DFT results

Crystal & Symmetry & System & Method & Theoretical energy band gap [eV] \\
\hline
(11$\bar{2}$0)-oriented trigonal C2 Sc1 Se2 Y3 surface & #156 & slab thickness = 5.5 Å & hybrid DFT (HSE06) & 0.99 \\